DFT results

formula  space group  case  theory  remark  result
Au6AgAl2  Fmmm  -  GGA-PBEsol  -  mass per unit volume 15.04 g/cc; mean NN distance 2.678 Å; lattice parameter a 4.455 Å; unit-cell edge length b 9.965 Å; unit-cell parameter c 13.37 Å; mean distance between the Au site and its first-shell neighbors 2.937 Å
C3H3BrN2O3  P2_1/m, no. 11  +1% isotropic strain within the (100) plane  rVV10  doubtful  orientationally averaged effective hole mass (harmonic average) 2.949 m_0
MnZrO4  P2_1/c, no. 14  cell parameters taken from TiMnO4  optB88-vdW  -  largest local magnetic moment (spin contribution) 2.467 μ_B
AgNi3  Pm-3m, no. 221  -  GGA-PBEsol  -  wavenumber of the lowest-lying optical phonon at the Brillouin zone centre (negative if imaginary) 144.7 cm-1